Calculated properties

crystal	symmetry	functional	result
Zn3I2Cl4	P-4m2	r2SCAN+rVV10	energy of formation -1.14 eV/atom
TiSbS2	R-3m	r2SCAN	electrons per atom (filled shells, Ti 3d) 2.8; band centre from the Fermi level (filled shells, Ti 3d) -3.21 eV; electrons per atom (filled shells, Sb 5s) 1.9; band centre from the Fermi level (filled shells, Sb 5s) -8.98 eV; electrons per atom (filled shells, Sb 5p) 2.8; band centre from the Fermi level (filled shells, Sb 5p) -3.40 eV